At the the study of doping limits (r2SCAN, against HSE06's band edges) level, scheelite-type WBaO4 shows a n-type doping limit below the conduction-band bottom of 0.87 eV and a p-type doping limit above the valence-band top of 1.36 eV.
At the the study of doping limits (r2SCAN, against HSE06's band edges) level, Sn2Na [#12] shows a n-type doping limit below the conduction-band bottom of -0.33 eV and a p-type doping limit above the valence-band top of -0.23 eV.
At the the study of doping limits (r2SCAN+rVV10, against HSE06's band edges) level, CIPS (InCuP2S6) [#9] shows a n-type doping limit below the conduction-band bottom of 1.25 eV.
At the the study of doping limits (r2SCAN+rVV10, against HSE06's band edges) level, NaInS2 [R-3m] shows a n-type doping limit below the conduction-band bottom of 0.14 eV, a p-type doping limit above the valence-band top of 0.50 eV and a higher doping limit of 0.50 eV.
At the the study of doping limits (r2SCAN+rVV10, against HSE06's band edges) level, SbAsSe3 [#62] shows a n-type doping limit below the conduction-band bottom of 0.754 eV and a p-type doping limit above the valence-band top of 0.27 eV.
At the the study of doping limits (r2SCAN, against HSE06's band edges) level, Ba2PrGaS5 [Fmmm] shows a n-type doping limit below the conduction-band bottom of 1.05 eV and a p-type doping limit above the valence-band top of 1.26 eV.
According to the study of doping limits (r2SCAN, against HSE06's band edges), Cu3VTe3Se [R3m] has a n-type doping limit below the conduction-band bottom of -0.107 eV and a p-type doping limit above the valence-band top of -0.38 eV.
According to the study of doping limits (r2SCAN+rVV10, against HSE06's band edges), LiB6C [Amm2] has a n-type doping limit below the conduction-band bottom of -0.69 eV and a p-type doping limit above the valence-band top of -0.24 eV.
According to the study of doping limits (r2SCAN, against HSE06's band edges), BeCdGe2As4 [I-4] has a n-type doping limit below the conduction-band bottom of 0.05 eV and a p-type doping limit above the valence-band top of -0.03 eV.
At the the study of doping limits (r2SCAN, against HSE06's band edges) level, ScAlO3 perovskite [Pnma] shows a n-type doping limit below the conduction-band bottom of 1.116 eV and a p-type doping limit above the valence-band top of 0.74 eV.
At the the study of doping limits (r2SCAN+rVV10, against HSE06's band edges) level, tetragonal TlInTe2 [I4/mcm] shows a n-type doping limit below the conduction-band bottom of -0.25 eV and a p-type doping limit above the valence-band top of -0.58 eV.
At the the study of doping limits (r2SCAN, against HSE06's band edges) level, orthorhombic CaTiO3 [Pnma] shows a n-type doping limit below the conduction-band bottom of -1.00 eV, a p-type doping limit above the valence-band top of 1.29 eV and a lower doping limit of -1.00 eV.
At the the study of doping limits (r2SCAN+rVV10, against HSE06's band edges) level, InGa4Sb5 [R3m] shows a n-type doping limit below the conduction-band bottom of -0.37 eV and a p-type doping limit above the valence-band top of -0.93 eV.
According to the study of doping limits (r2SCAN+rVV10, against HSE06's band edges), In3AsP2 [Cc] has a n-type doping limit below the conduction-band bottom of -0.93 eV, a p-type doping limit above the valence-band top of -0.56 eV and a lower doping limit of -0.93 eV.
According to the study of doping limits (r2SCAN, against HSE06's band edges), BeCd3Se4 [#121] has a n-type doping limit below the conduction-band bottom of -0.49 eV, a p-type doping limit above the valence-band top of -0.22 eV and a lower doping limit of -0.49 eV.
At the the study of doping limits (r2SCAN, against HSE06's band edges) level, CuSrSeF [#129] shows a n-type doping limit below the conduction-band bottom of 1.682 eV.
According to the study of doping limits (r2SCAN, against HSE06's band edges), HgCu2SiTe2S2 [#5] has a n-type doping limit below the conduction-band bottom of 0.65 eV, a p-type doping limit above the valence-band top of -0.27 eV and a higher doping limit of 0.65 eV.
According to the study of doping limits (r2SCAN, against HSE06's band edges), CaRb2P2O6 [#166] has a n-type doping limit below the conduction-band bottom of 1.81 eV.
According to the study of doping limits (r2SCAN, against HSE06's band edges), Y2MgSe4 [Fd-3m] has a n-type doping limit below the conduction-band bottom of -0.74 eV, a p-type doping limit above the valence-band top of 0.37 eV and a lower doping limit of -0.74 eV.
At the the study of doping limits (r2SCAN+rVV10, against HSE06's band edges) level, MgSnP2 [I-42d] shows a n-type doping limit below the conduction-band bottom of 0.24 eV, a p-type doping limit above the valence-band top of 0.65 eV and a higher doping limit of 0.65 eV.
According to the study of doping limits (r2SCAN+rVV10, against HSE06's band edges), ErCu2ScTe4 [P3m1] has a n-type doping limit below the conduction-band bottom of 1.04 eV.
At the the study of doping limits (r2SCAN, against HSE06's band edges) level, rosiaite-type PbSb2O6 shows a n-type doping limit below the conduction-band bottom of -0.30 eV and a p-type doping limit above the valence-band top of 0.10 eV.
According to the study of doping limits (r2SCAN, against HSE06's band edges), CaRh2O4 [Pnma] has a n-type doping limit below the conduction-band bottom of 0.90 eV and a p-type doping limit above the valence-band top of -2.12 eV.
At the the study of doping limits (r2SCAN, against HSE06's band edges) level, LiCaN [Pnma] shows a n-type doping limit below the conduction-band bottom of -0.19 eV and a p-type doping limit above the valence-band top of 0.34 eV.
According to the study of doping limits (r2SCAN, against HSE06's band edges), In2Si2O7 [#12] has a n-type doping limit below the conduction-band bottom of -0.70 eV and a p-type doping limit above the valence-band top of 1.40 eV.
According to the study of doping limits (r2SCAN, against HSE06's band edges), CdAg2O4 [#141] has a n-type doping limit below the conduction-band bottom of -0.11 eV and a p-type doping limit above the valence-band top of 0.51 eV.
According to the study of doping limits (r2SCAN+rVV10, against HSE06's band edges), KSbSe2 [P-1] has a n-type doping limit below the conduction-band bottom of 0.32 eV, a p-type doping limit above the valence-band top of 0.55 eV and a lower doping limit of 0.32 eV.
According to the study of doping limits (r2SCAN, against HSE06's band edges), Sn2TiO4 [#135] has a n-type doping limit below the conduction-band bottom of 0.301 eV.
At the the study of doping limits (r2SCAN, against HSE06's band edges) level, HfCaN2 [#166] shows a n-type doping limit below the conduction-band bottom of -1.34 eV, a p-type doping limit above the valence-band top of 0.42 eV and a lower doping limit of -1.34 eV.
At the the study of doping limits (r2SCAN, against HSE06's band edges) level, Au4CdGe2S7 [#9] shows a n-type doping limit below the conduction-band bottom of 1.10 eV.
At the the study of doping limits (r2SCAN, against HSE06's band edges) level, In2GeTe [I-42d] shows a n-type doping limit below the conduction-band bottom of -0.53 eV and a p-type doping limit above the valence-band top of 0.17 eV.
According to the study of doping limits (r2SCAN, against HSE06's band edges), TiRaO3 [#160] has a n-type doping limit below the conduction-band bottom of -0.05 eV and a p-type doping limit above the valence-band top of 1.22 eV.